{"formula": "pristine aluminum (111) substrate", "case": "C atom (in C2H6N; bonded to 3 H and N; one of 2 alike) of the adsorbed product of the step Hf(NMe2)4 → Hf(NMe2)3* + NMe2*, surface coverage 0.91 nm⁻²", "xc": "PBEsol ΔSCF on r2SCAN+rVV10 geometries", "remark": "not checked against measurements; the product may have lower forms", "core-level C 1s binding-energy shift (relative to C bonded to 3 H and N in gaseous Hf(NMe2)4, a mean over 8 such atoms, after adding the adsorbate-free surface's work function) [eV]": -1.19}
{"formula": "TiN(111), with a full layer of NH in the places of the next N", "case": "Cl atom (bonded to Ti of the surface; accepting an H bond from N; one of 2 alike) of reacted Cl2 (split into 2 × Cl (on Ti)), coverage 1.08 per nm²", "xc": "PBEsol ΔSCF on r2SCAN+rVV10 geometries", "remark": "its lab check passed, but had no case like this; an idealized termination; other products may be lower", "binding energy of the Cl 2p3/2 photoemission line (zero at the Fermi level, calibrated using one measured line) [eV]": 198.05}
{"formula": "PH3 adsorbed on the clean Au(111) surface", "case": "undissociated, 0.86 molecules/nm²", "xc": "vdW-DF2", "remark": "the real surface's reconstruction is left out", "d_min(P_ads-Au_surf) [Å]": 2.46}
{"formula": "hexagonal gallium(III) nitride", "case": "vacancy–cadmium defect pair (Va_Ga–Cd_Ga), overall spin moment 3 μB when the defect charge is -1, 2 μB when it is -2", "xc": "HISS", "remark": "the spin is unsure; the pair isn't bound at some charges; from an extrapolated curve; such barriers missed their lab check, and real ones can be far lower", "ΔE_b for electron capture, q = -1 (classical, from potential energy curves along the configuration coordinate) [eV]": 0.48, "classical hole trapping barrier from configuration-coordinate potential energy curves, defect charge -2 before capture [eV]": 0.90}
{"formula": "GaSb (F-43m) with Se on 6.25% of the Sb sites (1.1×10²¹ cm⁻³)", "case": "periodic array of neutral dopants, at the undoped r2SCAN+rVV10 lattice, no spin-orbit coupling", "xc": "TASK on r2SCAN geometries", "remark": "the same calculation in HSE06 missed its lab check", "calculated band gap change of the undoped host at the same electron concentration in a jellium background [eV]": -0.013}
{"formula": "amorphous HfO2 with 6.7 F per nm²", "case": "O atom (bonded to H and C, and to Hf of the surface; donating an H bond to F) of intact adsorbed EtOH, coverage 0.84 per nm²", "xc": "HSE06 ΔSCF on r2SCAN+rVV10 geometries", "remark": "not checked against measurements; one small patch, and a learned potential made the glass; the surface is metastable, as it has a lower form; a bond of the surface opens", "O 1s chemical shift relative to O bonded to H and C in ethanol vapour [eV]": 0.51}
{"formula": "Al(CH3)3 on I-precovered Mo(110) (5.3 I/nm²)", "case": "in-plane cell area 1.12 nm²", "xc": "rev-vdW-DF2", "max. Al-C bond length (adsorbate) [Å]": 1.98}
{"formula": "dissociation of adsorbed SiCl3OH into adsorbed SiCl3 and OH on Si-terminated Mo3Si(110) with 11.8 preadsorbed O atoms per nm²", "case": "in-plane cell area 1.35 nm²", "xc": "harmonic transition-state theory on rev-vdW-DF2", "remark": "this method missed its lab check on clean surfaces' barriers; the layer has a lower arrangement that the search missed; the surface itself rearranges; only an estimate, as no saddle converged", "log₁₀ of the reaction probability per gas-surface collision at 300 °C, without blocking by the layer": -14.2}
{"formula": "NH3-promoted aqueous hydrolysis of the Si-O bond at Si(OH)2-O in the SiO2 ring model Si(OH)2O(SiH2O)4", "case": "plus 3 explicit H2O, etchant conc. 1 M, proceeding associatively", "xc": "ωB97M-V/SMD//B3LYP-D4", "remark": "this method missed its lab check", "gas-phase electronic energy component of the Gibbs free energy of activation at 25 °C [kJ mol⁻¹]": 7.2, "solvation part of ΔG_act (continuum model, T = 25 °C) [kJ mol⁻¹]": -29.6, "zero-point correction to the Gibbs free energy barrier at 25 °C [kJ mol⁻¹]": 16.0, "thermal enthalpy part of the Gibbs energy barrier at 25 °C [kJ mol⁻¹]": -4.1, "ΔG‡ − ΔH‡ at 25 °C (entropic term, −TΔS‡) [kJ mol⁻¹]": 66.1}
{"formula": "monoclinic gallia", "case": "sulfur–nitrogen defect pair (S_O–N_O), charge +3, at a 3-fold site of O, C1 symmetry, local vibrational mode: the only one, shared by the defect's N and S", "xc": "RPBE at r2SCAN's lattice", "remark": "its lab check passed, but had no case like this", "harmonic mode frequency ω (80-site supercell, Brillouin zone sampled at one point) [cm⁻¹]": 882}
{"formula": "wurtzite zinc(II) oxide", "sg": "P63mc", "case": "carbon replacing oxygen (C_O), net magnetization 0 μB (q = +6), 1 μB (q = +5), metastable geometry for q = +6", "xc": "HSE06", "remark": "one charge is never the lowest (negative U); an unsure charge correction; from an extrapolated curve; such values missed their lab check", "relaxation energy in charge state +5, from the equilibrium geometry of charge state +6 [eV]": 1.06}
{"formula": "organosilicate glass (SiCOH) with CH3/Si = 1/3 (Si30C10O55H30 model)", "case": "reaction Si-CH3 + CH3OH → Si-OCH3 + CH4 of one molecule with one Si-CH3 bond, one bond chosen for a low TS, 1.84 Å long, coordination 3 O + 1 C at the attacked Si and 3 H + 1 Si at the leaving C, angles to the bond at that C 110°, 111°, 112°", "xc": "r2SCAN on r2SCAN+rVV10 geometries", "remark": "barely checked against measurements; the glass is a bond-switching model; probably about 0.2 eV too low, to judge by coupled cluster on molecules", "reaction barrier measured from the free molecule and the empty glass [eV]": 1.55, "ΔE‡ relative to the molecule's lowest minimum beside the bond [eV]": 1.79}
{"formula": "cubic boron arsenide", "case": "rhodium replacing boron (Rh_B)", "xc": "DD-RSH-CAM", "remark": "less sure for a partly filled d or f shell", "transition level ε(+/0) measured from the VBM [eV]": 0.64, "transition level ε(+/0) measured down from the CBM [eV]": 1.16, "transition level ε(0/−) measured from the VBM [eV]": 1.48, "transition level ε(0/−) measured down from the CBM [eV]": 0.32}
{"formula": "shorted MIM capacitor with a wurtzite AlN(0001) dielectric and W(110) electrodes", "case": "8 cation planes thick, bcc W strained to fit the film, abrupt single-domain model, polarized from bottom to top, with one N vacancy in the layer of cation plane 2 from the bottom, one per 42 Å², neutral cell, planes counted from the interface that the polarization points away from", "xc": "r2SCAN+rVV10", "remark": "not checked against measurements", "DOS at the Fermi level in cation layer 1 [per eV per cation]": 0.0097, "DOS at the Fermi level in cation layer 2 [per eV per cation]": 0.0016, "DOS at the Fermi level in cation layer 3 [per eV per cation]": 0.00014, "DOS at the Fermi level in cation layer 4 [per eV per cation]": 1.7e-05, "DOS at the Fermi level in cation layer 5 [per eV per cation]": 3.8e-05, "DOS at the Fermi level in cation layer 6 [per eV per cation]": 0.00049}
{"formula": "amorphous In-Ga-O with In:Ga = 1:2", "case": "Ga atom (bonded to 5 O at 1.84 to 2.22 Å), melt-quench model no. 4, without defects", "xc": "HSE06 on r2SCAN geometries", "remark": "such values missed their lab check; a learned potential made the glass", "⁷¹Ga quadrupolar coupling constant C_Q [MHz]": -18.0}
{"formula": "HfZrO4", "sg": "Pc", "case": "Y on Hf's site next to a vacancy of O, polar orthorhombic phase, Hf and Zr in alternate (001) planes, charge 0, spin 1/2, on the O site with 2 Hf and 1 Zr at a mean 2.11 Å, about C1 symmetry, nucleus: O with 2 Hf at 2.02 to 2.21 Å and 1 Zr at 2.15 Å, 4.05 Å from the atom with the most spin", "xc": "HSE06", "isotropic hyperfine interaction with the oxygen-17 nucleus [MHz]": -8.38, "¹⁷O dipolar hyperfine coupling T (A∥ = a_iso + 2T) [MHz]": -2.21, "¹⁷O quadrupolar coupling constant C_Q [MHz]": 1.68, "nuclear quadrupole coupling asymmetry η": 0.48, "net unpaired spin inside the atomic Voronoi polyhedron [electrons]": 0.039, "s-orbital spin population in the atom's PAW sphere [electrons]": 0.001}